HfZrO4 (HZO) (Pc, monoclinic), N_O-Al_Zr associate, polar orthorhombic phase, Hf and Zr in alternate (001) planes, charge +3, spin 1/2, on the O site with 1 Hf and 2 Zr at a mean 2.11 Å, about C1 symmetry, nucleus: N with 2 O at 1.32 to 1.35 Å and 1 Al at 1.94 Å, part of the defect and with the most spin | DD-PBE0 on HSE06 geometries | a_iso(¹⁴N): 41.1 MHz | ¹⁴N anisotropic hyperfine constant b (A∥ = a + 2b): 34.9 MHz | C_Q(¹⁴N): 4.80 MHz | ∫(ρ↑ − ρ↓) dV over the atom's Voronoi cell: 0.573 electrons
reaction of [NbO(C2H4NO2)(OH)2(H2O)] with C2H5NO2 in water to give [NbO(C2H4NO2)(C2H5NO2)(OH)2] and H2O, ligand, in any protonation state: glycinate | r2SCAN-D4/SMD//B3LYP-D4 with 12 explicit outer waters (remark: not checked against measurements, and ωB97M-V/SMD's mean absolute error on binding constants is 2.5 log units) | logarithm of the equilibrium constant (log_10 K) at 25 °C: 1.3
HfO2 (Pca21), C on O's site next to F on O's site, charge +2, spin 1/2, on the O site with 3 Hf at a mean 2.10 Å and the O site with 3 Hf at a mean 2.10 Å, about C1 symmetry, nucleus: O with 1 C at 1.43 Å and 2 Hf at 2.06 to 2.19 Å, 1.43 Å from the atom with the most spin | HSE (remark: the electron may be partly the host's own) | principal component of A(¹⁷O) with the smallest absolute value: 5.23 MHz | ¹⁷O principal hyperfine coupling constant (middle by magnitude): 6.67 MHz | ¹⁷O A-tensor eigenvalue of largest magnitude: -63.3 MHz | core spin-polarisation contribution to A_iso(¹⁷O): 18.4 MHz
first transition state in the aqueous cleavage of the Si-O bond of Si(C(CH3)3)(CH3)2-OSiH3 (a cluster model of a silylated oxide or low-k film) by OH⁻, 3 further explicit waters, etchant at 1 mol/L, associative path; at this point: Si-O forms | B3LYP-D4/C-PCM | silicon–oxygen separation along the bond to the leaving group: 1.756 Å | magnitude of the unstable-mode frequency: 129 cm⁻¹ | length of the forming Si–O bond: 2.351 Å | angle between the incoming and leaving groups at the reaction center: 169 °
amorphous indium-gallium oxide (2:1 In:Ga), O atom (bonded to 3 In; 3.89 Å from the defect) at interstitial H (charge -1; as H on metal; nearest metals In at 1.8 Å, In at 2.0 Å, In at 2.1 Å, Ga at 3.2 Å and In at 3.5 Å) | HSE06 on r2SCAN geometries (remark: such values missed their lab check; a learned potential made the glass; usually not the lowest form at this charge) | oxygen-17 quadrupolar coupling C_Q: 5.22 MHz
short-circuited Mo(110)/ZrO2(001)/Mo(110) capacitor with a polar Pca2_1 film, 8 cation planes thick, bcc Mo strained to fit the film, abrupt single-domain model, polarization counted from cubic fluorite, with 1/2 O removed for each outermost cation at its top interface, polarized toward the top interface | PBEsol on r2SCAN+rVV10 geometries (remark: not checked against measurements; includes any change in the interface's reconstruction) | reduction energy of the stoichiometric interface (relative to O2 at 0 K, uncorrected): 4.36 eV per O removed
amorphous 2:3:1 indium-gallium-zinc oxide, O atom (bonded to 2 In and 1 Ga; to 2 In and 2 Ga without the defect; 3.09 Å from the defect) at interstitial H (charge -1; as a hydroxyl; nearest metals Ga at 2.3 Å, Ga at 2.3 Å, Ga at 2.7 Å, In at 2.8 Å and In at 2.9 Å) | LAK on r2SCAN geometries (remark: such values missed their lab check; a learned potential made the glass; metals trap two of the electrons, and in HSE06 such forms are almost never as stable as charge +1) | oxygen-17 quadrupolar coupling C_Q: 4.36 MHz
intermediate in the gas-phase exchange of ligands between SnCl2 and Al(C2H5)3 to give Sn(C2H5)Cl and Al(C2H5)2Cl, in the singlet state, with the new bonds and those yet to be cleaved | ωB97M-V//ωB97X-D3(BJ) (remark: not checked against measurements) | enthalpy change from the free reactants at 298 K: -93.3 kJ/mol
uncovered (111) face of rhodium, surface Rh atom (bonded to 9 Rh, and to I of the adsorbate; 0.1 Å above the adsorbate-free surface's top heavy atom; one of 3 alike) beside intact adsorbed HI, adsorption density 1.01 nm⁻² | r2SCAN on r2SCAN+rVV10 geometries (remark: at best metastable, as a reacted form is lower) | ground-state QTAIM charge of Rh: -0.07 e | q_Bader(Rh) with the core hole (hole charge included): -0.16 e | spread of the Rh 3d5/2 initial-state shifts across like atoms (highest minus lowest): 0.16 eV
α-quartz SiO2(10-10) with 7.6 vicinal silanols per nm², after replacing 7.6 OH per nm² by Cl, simulation cell with a 1.31 nm² cross-section parallel to the surface | r2SCAN+rVV10 | shift of the vacuum level from the unmodified surface, relative to the potential deep in the slab: 0.29 eV
amorphous Si3N4 slab bearing 4.3 NH2 and 4.3 NH per square nanometer of surface, band of the symmetric N-H stretch of weakly hydrogen-bonded NH2 bonded to Si (mixed with the symmetric N-H stretch of weakly hydrogen-bonded NH2 bonded to Hf and Si; one mode per cell) at the reacting site after the step N-H* + HfCl4 → N-HfCl3* + HCl, cell covering 1.2 square nanometres | GGA-PBEsol (remark: one small patch, and a learned potential made the glass; the product may have lower forms) | d_avg of the bonds involved in the stretching mode: 1.028 Å
amorphous 3:2:1 indium-gallium-zinc oxide, O atom (neighbours In at 2.10 Å (which has 6 O), Ga at 2.13 Å (5 O), In at 2.17 Å (6 O), In at 2.18 Å (5 O)), quenched sample no. 3, free of defects, convolved with a 1 eV broadening function, energies calibrated on the observed peak of ZnO | r2SCAN with half a core hole (remark: such values missed their lab check; a learned potential made the glass) | E_onset (O K-edge, σ = 0.25 Mb): 531.64 eV | absorption-weighted mean photon energy ⟨E⟩ at the O K edge from 528 to 548 eV: 538.42 eV | oxygen K-edge absorption peak energy (1st of 2 peaks): 533.6 eV | E_peak (O K-edge XAS, 2nd of 2 peaks): 540.1 eV
Ti-doped 2H-MoTe2 (P63/mmc) with 4.17% of Mo sites substituted (5.4×10²⁰ cm⁻³), bulk van der Waals crystal, ordered neutral dopants, lattice fixed at undoped-host r2SCAN+rVV10 values, mm2 (C2v) site, without spin-orbit coupling | LAK on r2SCAN+rVV10 geometries (remark: not checked against measurements; another form is close in energy, and other methods may prefer it) | dopant-induced energy shift of the lowest level arising from conduction-band-edge splitting in the majority-spin channel: -0.227 eV | spectral weight of the lowest sublevel of the split conduction band edge (majority spin): 14 % | doping-induced conduction band edge shift ΔE_c for the second split level from the bottom (majority spin): 0.003 eV | spectral weight of the second-lowest level into which the conduction band edge splits, majority spin: 38 % | doping-induced shift of the third-lowest level into which the conduction band edge splits, majority spin: 0.055 eV | spectral weight of the third-lowest level into which the conduction band edge splits, majority spin: 39 %
gas-phase protolysis Ti(CH3)2Cp2 + HCOOH → Ti(HCOO)(CH3)Cp2 + CH4 | r2SCAN-D4//ωB97X-D3(BJ) (remark: the same calculation in ωB97M-V missed its lab check on transition metals' reaction enthalpies) | heat of reaction ΔH at 298 K: -174.7 kJ/mol
GaN/SiO2 heterostructure formed on the polar surfaces of GaN, O atom (bonded to 1 Si at 1.59 Å and 1 Ga at 1.80 Å with an angle of 126°; 4.1 Å from the defect's centre; 0.9 Å into the amorphous SiO2 from the interface at the Ga face (0001) of GaN) at an N vacancy with added O (charge 0; spin moment 1 μB; 1.4 Å into the GaN from the interface at the Ga face (0001) of GaN) in a stack | HSE06 ΔSCF (remark: atoms' shifts narrowly missed their lab check; one small model of the interface; the mean of any spin-split line) | ΔBE(O 1s) vs. the interior mean of defect-free amorphous SiO2: -1.60 eV
clean monoclinic ZrO2(-111) slab, F atom (in F4W; bonded to W, and to Zr of the surface; F-W 2.18 Å, F-surface Zr 2.10 Å) of the adsorbed product of the step WF5* → WF4* + F* (earlier: WF6 dissociates at its bond to F), adsorption density 0.75 nm⁻² | r2SCAN on r2SCAN+rVV10 geometries (remark: the product may have lower forms) | ground-state QTAIM charge of F: -0.75 e | q_Bader(F) with the core hole (hole charge included): -0.01 e | adsorbate's uptake of Bader electrons in response to core ionisation (overstates the charge transfer): 0.31
interstitial O near the interface of SiO2 on 4H-SiC(1-100), 1.8 Å into the 4H-SiC from interface 2, bonded to 1 C + 1 Si at charge +2, bonded to 3 Si at charge -2 | HISS (remark: one site in one model; one charge is only metastable; the same calculation in HSE06 missed its lab check) | ε(+2/+1) − E_VBM, 4H-SiC: -0.45 eV
a free-standing (101) film of 6 cation layers cut from tetragonal (P42/nmc) HfO2, indexed on a 3.6 × 3.6 × 5.2 Å cell, with 2 H2O taken up on each face, doped with 2 Gd for Hf and 1 O vacancy per 45 Å² cell, dopants in the second cation layer at the face with the lower vacuum level before doping | r2SCAN+rVV10 (remark: this method missed its lab check; the doped film is only metastable with the dopants in the middle) | dopant segregation energy ΔE_seg from the slab centre (negative when favoured): 0.002 eV per Gd
layered hexagonal (held flat) AlN with Zn on 25% of the cation sites and Ge on 25% of the cation sites, stress-free, one quasi-random Al24Zn12Ge12N48 cell | r2SCAN+rVV10 (remark: not checked against measurements) | lattice constant a: 3.307 Å | c: 4.402 Å
polar orthorhombic (Pca21) ZrO2 with Sr on 6.25% of the cation sites and Ta on 12.5% of the cation sites, zero external stress, one Zr26Ta4Sr2O64 SQS supercell, one domain, index 1 for the long axis and 3 for the polar axis, pointing along P relative to fluorite | HSE (remark: not checked against measurements) | elastic constant C44: 78 GPa | elastic constant C55: 57 GPa | elastic constant C66: 98 GPa
Mo3Al (Pm-3n), free-standing 0.74 nm diameter [111] nanowire, 24 atoms per repeat, as Al6Mo18, 300 K, current along the wire | PBEsol on rescaled r2SCAN geometries (remark: not checked against measurements; functionals differ widely on its moments) | G_ball (ΔE_F = -0.2 eV): 3.84 G₀ | G_ball (ΔE_F = -0.1 eV): 3.90 G₀ | G_ball (ΔE_F = +0.1 eV): 4.91 G₀ | G_ball (ΔE_F = +0.2 eV): 3.31 G₀
CuAu-I ordered InGaAs2 (P-4m2), Zn on Ga's site, an ordered alloy, in its lowest form at each charge | r²SCAN (remark: not checked against measurements) | relaxation volume for q = -1, E_F at the VBM: -1.6 Å^3 | V_rel (q = -1, E_F = CBM): -17.0 Å^3 | slope of defect formation energy vs. (001) biaxial tensile strain, charge state -1, Fermi level at VBM: 34 meV/% | dE_f/dε under uniaxial stress ∥ [100] (tetragonal setting, tensile ε > 0, charge state -1, E_F = E_VBM): 17 meV/%
gas-phase dissociative electron attachment e⁻ + Ru(allyl)(CO)2 → Ru(allyl)(CO)⁻ + CO | CCSD(T)//ωB97X-D3(BJ) (remark: not checked against measurements; a ground state's spin is unsure) | thermochemical threshold E_th(0 K): 0.75 eV
amorphous indium-zinc oxide (1:1 In:Zn), Zn atom (bonded to 4 O; 2.59 Å from the defect) at an O vacancy holding two H (charge +2; as one H on metal and a hydroxyl; the missing O was bonded to 3 In and 1 Zn; nearest metals Zn at 1.8 Å, In at 2.2 Å, In at 2.3 Å, In at 2.8 Å and In at 3.0 Å) | HSE06 on r2SCAN geometries (remark: such values missed their lab check; a learned potential made the glass) | ⁶⁷Zn C_Q: 17.1 MHz
amorphous 5:1:6 indium-gallium-zinc oxide, O atom (neighbours Zn at 1.91 Å (which has 4 O), Zn at 1.97 Å (5 O), Zn at 2.05 Å (5 O), In at 2.06 Å (5 O)), quenched sample no. 5, free of defects, convolved with a 1 eV broadening function, energies calibrated on the observed peak of ZnO | r2SCAN with a full core hole (remark: not checked against measurements; a learned potential made the glass) | O K-edge absorption cross section at the 1st of 2 peaks: 0.91 Mb | O K-edge absorption cross section at the 2nd of 2 peaks: 1.05 Mb
clean Si(001)-2×1, band of the antisymmetric Si-H stretch of SiH2 bonded to Cl and Ge (one mode per cell) at the reacting site after the step SiH3Cl(g) → SiH2Cl* + H* (at neighbouring atoms of two dimers in one row (bare Si and bare Ge)), 2.4 nm² cell | GGA-PBEsol (remark: the product may have lower forms) | ν̃_harm: 2160 cm⁻¹
interstitial fluorine in a stack of a-HfO2 and a-SiO2 between (001)-oriented TiN electrodes, enriched by 1.7 O atoms per nm², 11.1 Å from the electrode's outer plane at interface 1 (with the amorphous HfO2) and 1.1 Å from the boundary between the oxides, in the amorphous HfO2, 8.6×10¹³ per cm² | LAK (remark: one site in one model; the charge is unsure) | charge state adopted at the electrode's Fermi energy: -1 e
gas-phase dissociation Pt(CO)2(NCMe) → Pt(CO)(NCMe) + CO, NCMe: acetonitrile | PBE0-D3(BJ)//ωB97X-D3(BJ) (remark: not checked against measurements) | bond dissociation energy D_0: 0.88 eV
α-alumina, O_i-La_Al associate, charge +1, spin 1/2, about C1 symmetry, nucleus: O with 1 O at 1.32 Å, 2 Al at 1.89 to 2.09 Å and 1 La at 2.61 Å, 1.32 Å from the atom with the most spin | r2SCAN on HSE06 geometries (remark: in a test radical the isotropic part was over 25% off the all-electron value) | isotropic part of the ¹⁷O hyperfine tensor: -36.7 MHz | ¹⁷O dipolar hyperfine coupling T (A∥ = a_iso + 2T): -52.6 MHz
the gas-phase dissociative electron attachment e⁻ + MoCl5(py) → MoCl5⁻ + pyridine, py: pyridine | B2GP-PLYP-D3(BJ)//ωB97X-D3(BJ) (remark: not checked against measurements) | thermochemical threshold E_th(0 K): -2.74 eV
amorphous 1:4:1 indium-gallium-zinc oxide, O atom (bonded to 2 Ga and 1 Zn; 2.61 Å from the defect) at interstitial H (charge -1; as H on metal; nearest metals Ga at 1.6 Å, Zn at 1.8 Å, Ga at 2.8 Å, Ga at 2.9 Å and In at 3.1 Å) | r²SCAN (remark: such values missed their lab check; a learned potential made the glass; usually not the lowest form at this charge; includes a lasting rearrangement of the glass) | oxygen-17 quadrupolar coupling C_Q: 4.64 MHz | asymmetry η_Q of the quadrupole coupling tensor: 0.72
interstitial hydrogen in amorphous indium gallium zinc oxide (In:Ga:Zn = 4:1:1), 174-atom supercell, sample 7 | r2SCAN + transition-state theory (remark: a learned potential made the glass; the activation energy is too high, to judge by measurements; corrected for the glass's own relaxation) | E_a(D) of the defect (q = +1, 100–400 °C): 0.79 eV | common logarithm of the pre-exponential diffusion constant D₀ in cm² s⁻¹, charge state +1, 100 to 400 °C: -2.7